## non-crystalline InGaZnO4 formed by cooling at 270 kelvin per picosecond, Zn atom (neighbours O at 1.89, 1.92, 2.15 and 2.38 Å; nearest metal Zn at 3.03 Å; 1.73 Å from the defect) at an O vacancy (charge +2; the missing O was bonded to 1 In, 1 Ga and 1 Zn; nearest metals Zn at 1.7 Å, In at 2.1 Å, Ga at 2.9 Å, Zn at 3.2 Å and Zn at 3.5 Å)
r2SCAN ΔSCF results
remark: not checked against measurements; a learned potential made the glass; includes a lasting rearrangement of the glass; without the cell's charged background, about 0.2 eV higher per unit of positive charge
Zn 2p BE shift vs. mean Zn BE of the defect-free film: 0.73 eV